Calculated properties

binding of C2H4O7P2⁴⁻ to [Mn(H2O)6]³⁺ in water to give [Mn(C2H5O7P2)(OH)(H2O)3]⁻ and 2 H2O, ligand, in any protonation state: 1-hydroxyethane-1,1-diphosphonate | PBE0-D3(BJ)/SMD//B3LYP-D4 with no outer waters (remark: the same calculation in ωB97M-V/SMD missed its lab check; the method's mean absolute error on like measurements is 10.0 log units) | lg K for complex formation at 25 °C: 62.3
interstitial O near the interface of amorphous Al2O3 on amorphous SiO2, 0.3 Å into the amorphous SiO2 from interface 2, bonded to 1 Al + 1 O + 1 Si at charge 0, bonded to 3 Al at charge -2, Fermi level at the VBM of amorphous Al2O3, against O2 molecules | HISS (remark: one site in one model; its depth differs with its charge; not checked against measurements) | formation energy of the -1 charge state: 4.24 eV | formation energy of the -2 charge state: 6.31 eV
chd adsorbed on Ir(111) precovered with 1.9 hfac per nm², 1.61 nm² cell, chd: 1,3-cyclohexadiene, hfac: hexafluoroacetylacetonate | optB88-vdW//rev-vdW-DF2 (remark: the same calculation in rev-vdW-DF2 missed its lab check on clean surfaces) | binding energy to the surface (negative if bound): -2.49 eV
Cl-saturated Ge(111) (one Cl bonded to each top Ge atom) after 3.2 Cl per nm² has been adsorbed, reaction HCl(g) → Cl(surface) + 1/2 H2(g), 1.25 nm² surface cell | rev-vdW-DF2//r2SCAN+rVV10 (remark: r2SCAN+rVV10 missed its lab check on metals; a rebuilt layer, which a real surface needn't reach) | average reaction energy from zero to this coverage: 0.02 eV
bare tetragonal SrTiO3(001), TiO2-ended, ordered monolayer of the phosphonic acid C4H11O3P (R-PO(OH)2 → RPO3H* + H*, R = butyl, H* on a surface anion), 3.3 × 10¹⁴ molecules/cm², 1 per cell | optB88-vdW on rev-vdW-DF2 geometries (remark: not checked against measurements) | per-molecule reaction energy ΔE_r (from the uncoated surface and gaseous reactant, ΔE_r < 0 favorable): -3.67 eV
intermediate in the gas-phase ligand metathesis Sn(C2H5)Cl + Zn(C2H5)2 → Sn(C2H5)2 + Zn(C2H5)Cl, singlet state, off-pathway, with both old and new bonds present | ωB97X-D3(BJ) | entropy relative to the separated reactants at 298 K and 1 bar: -194.1 J/(mol K) | length of the additional Sn-Zn bond between the two reactants: 2.75 angstrom | order of the additional tin-zinc bond between the two reacting species from Mayer analysis: 0.12 | length of the additional C-Zn bond between the two reactants: 2.46 angstrom | order of the additional carbon-zinc bond between the two reacting species from Mayer analysis: 0.23 | Hirshfeld fragment charge (first reactant): -0.09 e
pristine Al(111), ordered monolayer of the thiol C2H6S (R-SH → RS* + ½ H2, R = ethyl), 3.63 × 10¹⁴ molecules/cm², 1 per cell | r2SCAN+rVV10 on rev-vdW-DF2 geometries (remark: not checked against measurements; a thicker slab binds a little more weakly) | per-molecule reaction energy ΔE_r (from the uncoated surface and gaseous reactant, ΔE_r < 0 favorable): -1.28 eV
amorphous In-Ga-Zn oxide (In:Ga:Zn = 1:1:2), O atom (bonded to 2 Ga and 1 Zn; 3.74 Å from the defect) at interstitial H (charge -1; as H on metal; nearest metals Ga at 1.6 Å, In at 2.2 Å, Zn at 2.6 Å, Zn at 2.7 Å and Ga at 3.6 Å) | r2SCAN (remark: such values missed their lab check; a learned potential made the glass; usually not the lowest form at this charge; includes a lasting rearrangement of the glass) | ¹⁷O quadrupolar coupling constant C_Q: 4.09 MHz | asymmetry parameter of the nuclear quadrupole interaction: 0.26
chlorinated monoclinic HfO2(-111), with 2.3 terminal Cl and 6.9 bridging Cl per nm², one impact of a neutral 50 eV Ar atom, incident along the normal, aimed at a point 0.1 Å from the highest Hf atom, on a line that passes 0.10 Å from Hf at the top and 1.27 Å from O 1.5 Å below the top, slab at 0 K, depths below the host's highest atom, negative above it | r2SCAN molecular dynamics (remark: one trajectory, not a mean) | potential energy gain after 109.3 fs: 18.14 eV | potential energy gain after 442.9 fs: 9.89 eV
Nb transport along the coincidence interface of Ru(0001) with TiN(111), Ti-terminated, near-coincidence 16:13 cell, rotated through 13.9°, TiN layer under 0.3% and 0.3% in-plane strain | RPBE (remark: the same calculation in r2SCAN missed its lab check; an idealized interface) | Q along [2-1-10] (formation + migration): 3.93 eV | Q along [01-10] (formation + migration): 3.93 eV | activation energy in the easiest direction minus the bulk value: -0.79 eV | E_a,gb(min) − E_a,bulk + ΔE_seg: -0.95 eV
interstitial H in amorphous In-W oxide (In:W = 14:1) | HSE06 (remark: a learned potential made the glass; not checked against measurements; the RPA puts such levels lower in energy; single trapped electrons weren't searched, and may be lower in hybrids; some of its traps are shallow in r2SCAN, and may ionise in a larger cell) | standard deviation over samples of the +1/-1 occupancy level, each charge at its most stable site: 0.16 eV
β-Si3N4 (P63/m), As on Si's site, charge -3, As relaxed off the site, like an interstitial beside a vacancy, no free-carrier scattering, averaged over directions | r2SCAN + T-matrix and Boltzmann transport (remark: this method missed its lab check on dopants that give free carriers; the defect's scattering is probably a little low; rough, as it's largely extrapolated to long waves; this method makes the pure crystal's conductivity far too high) | phonon thermal conductivity at 300 K and a defect density of 1 × 10²¹ cm⁻³: 24.2 W/mK
short-circuited Pt/o-Hf0.5Zr0.5O2/Pt heterostructure (polar Pca2_1 phase, all layers (111)-oriented), 10 cation monolayers, chemically ordered, fcc Pt epitaxially strained to the ferroelectric, atomically sharp interfaces, monodomain, P referenced to the Fm-3m fluorite phase, layers counted along P | r2SCAN+rVV10 (remark: not checked against measurements; an electrode reconstructed) | average atoms-in-molecules (AIM) charge per cation in cation layer 1: 2.62 e | average atoms-in-molecules (AIM) charge per cation in cation layer 2: 2.67 e | average atoms-in-molecules (AIM) charge per cation in cation layer 3: 2.67 e | average atoms-in-molecules (AIM) charge per cation in cation layer 4: 2.67 e | average atoms-in-molecules (AIM) charge per cation in cation layer 5: 2.67 e | average atoms-in-molecules (AIM) charge per cation in cation layer 6: 2.67 e
Ga dangling bond (backed by two As and one O) with added OH near the interface of Al2O3 on cation-terminated In0.5Ga0.5As(001), interface 2: In0.5Ga0.5As(001)/Al2O3, lower In0.5Ga0.5As face, cation termination, 0.3 Å into In0.5Ga0.5As | HSE06 (remark: one site in one model; shallow levels aren't counted; a lower structure may be missing; the passivant also bonds to other atoms) | stable charge from the valence band maximum to the conduction band minimum of In0.5Ga0.5As: 0.00 e
adsorbed CH3CHCHCH2 on Rh(100) | r2SCAN+rVV10//rev-vdW-DF2 (remark: the same calculation in rev-vdW-DF2 missed its lab check) | reaction energy of formation from gaseous CH4 and gaseous H2: 2.10 eV
Zn-segregated Rh(111)/TiN(001) coincidence interface, one impurity atom per 1.00 nm², near-coincidence match of 16:11 surface cells, in-plane rotation 4.3°, misfit accommodated by straining TiN 2.4% and -0.8% | r2SCAN (remark: this method missed its lab check; an idealized interface, with no sites tried inside the TiN; the host has moments that may be an artifact) | free-surface minus interface segregation energy per solute atom (Rice-Wang, negative = embrittling), with the solute on the TiN fracture surface: 2.02 eV | solute effect on work of separation, ΔW_sep per unit area, solute on the TiN cleavage surface: 0.32 J m-2
amorphous In-Ga mixed oxide with a molar In-to-Ga ratio of 2:1, O atom (bonded to 2 In and 1 Ga at 1.80 to 2.17 Å), defect-free quenched configuration #7 | r2SCAN (remark: such values missed their lab check; a learned potential made the glass) | ¹⁷O quadrupolar coupling constant C_Q: 5.48 MHz | asymmetry parameter of the nuclear quadrupole interaction: 0.14
SiCl2OCH(CH3)2(ads) → SiClOCH(CH3)2(ads) + Cl(ads) on C54-TiSi2(131) (Si/Ti termination, a < b < c) | rev-vdW-DF2 (remark: not checked against measurements) | energy of reaction with all species adsorbed separately: -0.86 eV
gaseous GeH2(C2H4), name: (ethylene)dihydridogermanium | binary-encounter-Bethe (BEB) theory on Hartree-Fock orbitals with an ωB97M-V threshold (remark: this method missed its lab check) | peak electron-impact TICS: 10.0 Å²
aqueous cleavage of the Si-O bond of Si(OH)2-O in the ring Si(OH)2O(SiH2O)3 (a cluster model of SiO2) by HO2⁻ (keeping its O-O bond), microsolvated by 3 extra waters, 1 mol/L etchant, associative route | r2SCAN-D4/SMD//B3LYP-D4 (remark: this method missed its lab check; the change with temperature is unreliable) | base-10 logarithm of the per-bond Eyring rate in s⁻¹ at 80 °C and an etchant concentration of 1 mol L⁻¹: 3.9
amorphous Ga-Zn oxide (Ga:Zn = 1:5), O atom (bonded to 4 Zn; 3.58 Å from the defect) at an O vacancy (charge 0; the missing O was bonded to 5 Zn; nearest metals Zn at 1.9 Å, Zn at 2.0 Å, Zn at 2.1 Å, Zn at 2.4 Å and Zn at 2.6 Å) | r2SCAN (remark: such values missed their lab check; a learned potential made the glass) | ¹⁷O quadrupolar coupling constant C_Q: -2.59 MHz | asymmetry parameter of the nuclear quadrupole interaction: 0.58
formation of C2H5* and I* from CH3CH2I* on the Ru(0001) slab with Cp preadsorbed at a surface density of 1.9 nm⁻², surface cell area 1.59 nm² | rev-vdW-DF2 (remark: this method missed its lab check on clean surfaces' barriers; further bonds break past the saddle) | intrinsic activation energy of the surface step, from the adsorbed reactant: 0.11 eV | reverse activation barrier from the separately adsorbed products: 1.51 eV
rutile TiO2 with 1 Sc for Ti and 1 Cl for O in 16 formula units, lowest arrangement found, stress-free, space group Cm | r2SCAN+rVV10 (remark: not checked against measurements; the rutile cell can't hold a distortion that may lower it) | O-projected weight of the valence band edge: 0.94 | proportion of the conduction band edge derived from titanium states: 0.95 | proportion of the conduction band edge derived from oxygen states: 0.05
O vacancy with added N near the interface of amorphous Al2O3 on monolayer WSe2, 1.7 Å deep in a-Al2O3, measured from interface 1 | HSE06+D3(BJ) (remark: one site in one model; a lower structure may be missing; not checked against measurements) | ΔE_b (positive if bound) vs. a free N atom, E_F = E_v of monolayer WSe2: 4.73 eV
1L MoS2 with 0.7 O_S substitutions per nm², recoil ejection of MoO from the surface, outward-normal kick to the whole MoO group incl. shared ligands, 5 Mo-S and 2 O-Mo bonds to the surface, Mo 1.63 Å below the highest atom, 1.40 nm² cell, 0 K | r2SCAN | average QTAIM charge of the S atoms directly bonded to it before the impulse: -0.56 e
O-deficient site (V_O) with added S close to the a-HfO2/a-InGa3Zn2O8 interface, 0.7 Å deep in a-InGa3Zn2O8, measured from interface 1 | HSE06 (remark: one site in one model; a nearby site is lower; a lower state of another sort isn't counted; a lower structure may be missing; includes a wider rearrangement of the stack; an unsure charge correction; not checked against measurements) | energy of the passivation reaction exchanging atoms with orthorhombic S8 (negative if exothermic), Fermi energy at mid-gap of amorphous InGa3Zn2O8: -4.61 eV | energy change on passivating with H2S and liberating H2 (negative if exothermic), E_F at mid-gap of amorphous InGa3Zn2O8: -4.19 eV
a-SiO2 surface, OH coverage 4.1 nm⁻², reaction O-H* + O-Ni(acac)* → (O)2Ni* + Hacac (later ligand exchange; following O-H* + Ni(acac)2 → O-Ni(acac)* + Hacac; the grafted Ni is bonded to one O, one OH and one Si of the surface), 1.45 nm² surface cell | ωB97M-V//r2SCAN+rVV10 (remark: not checked against measurements; a second program differs on some of this step's energies; a structure isn't fully relaxed; one patch of a glass that a learned potential made) | ΔE_r to the adsorbed product state, prior to desorption: 0.86 eV
SiH2I adsorbed on Si-terminated Mo3Si(110) precovered with 7.4 Br per nm², 1.35 nm² cell | r2SCAN+rVV10//rev-vdW-DF2 (remark: the same calculation in rev-vdW-DF2 missed its lab check on clean surfaces; the layer rearranges into a higher form than its reference, and a lower one may exist) | formation energy relative to SiH4(g), HI(g) and H2(g): -0.48 eV
near-surface O diffusion into the Sc-terminated ScSi(010) slab, axes c < a < b, the most weakly bound atom of an adsorbed layer of 10.3 O atoms/nm² (6 per cell), with the others left on the surface, from its most stable site up to 2.15 Å deep to that 2.15 to 4.3 Å deep | rev-vdW-DF2 (remark: not checked against measurements; a whole plane shifted sideways, so it may depend on the slab's size; metastable, as a structure with another adatom moved lies lower; the saddle leads to a state with a displaced host atom; not the effective barrier, as the route passes a lower minimum that would trap the atom) | saddle-point energy relative to the initial site, ZPE not included: 0.95 eV
one F atom replacing one O atom in amorphous In-Ga-Zn oxide (In:Ga:Zn atomic ratio 5:1:3), original O-site coordination: 1 Ga + 2 Zn at 1.85, 1.94 and 1.95 Å, respectively | r2SCAN (remark: a learned potential made the glass; not checked against measurements; one site in one model; a lower form exists) | Fermi level, counted upwards from the conduction band minimum, at which the ion takes two electrons and parts into a neutral O vacancy and a distant ion (charge +1): 1.16 eV
antipolar orthorhombic (Pbca) HfO2 with Ce on 12.5% of the cation sites, clamped to the polar phase's (001) plane at -2% biaxial strain, in its own lowest orientation, one quasi-random Hf28Ce4O64 cell | r2SCAN+rVV10 (remark: not checked against measurements) | shortest cell edge in the pseudocubic setting: 4.971 angstrom | intermediate pseudo-cubic cell parameter: 5.167 angstrom | longest edge of the pseudocubic cell: 5.273 angstrom
cubic gallium(III) arsenide (F-43m), interstitial F atom at the As-type core of a perfect 60-degree dislocation, Burgers vector 1/2⟨110⟩, line along ⟨110⟩, glide plane (111), core structure: glide set, with a 5/7 ring and a single period, one defect per 16.0 Å of line | HSE06 on r2SCAN geometries (remark: not checked against measurements) | lowest-formation-energy charge state in the dislocation core, E_F at midgap: 1 e | equilibrium charge state q in the bulk for E_F = E_VBM + E_g/2: -1 e | charge transition level ε(+1/-1) in the bulk, relative to the VBM: 0.23 eV